DFT results

Compound & Space group & System & Method & Surface energy [J/m²] \\
\hline
Ba4Ta2O9 & P321 & (11-20) surface & DFT-r2SCAN & 0.79 \\